ZB gallium arsenide, defect pair of tin incorporated on the gallium sublattice and oxygen incorporated on the arsenic sublattice, charge +1, spin 1/2, about C3v symmetry, nucleus: As with 4 Ga at 2.45 to 2.46 Å, 6.26 Å from the atom with the most spin, mean of 3 alike
functional: DFT-HSE06
remark: this charge is never the stable one
quadrupole coupling eQVzz/h of ⁷⁵As: 7.52 MHz
field-gradient asymmetry η: 0.25
net spin on the atom (in its Voronoi cell): 0.021 electrons
net s spin on the atom (in its PAW sphere): 0.001 electrons
net p spin on the atom (in its PAW sphere): 0.011 electrons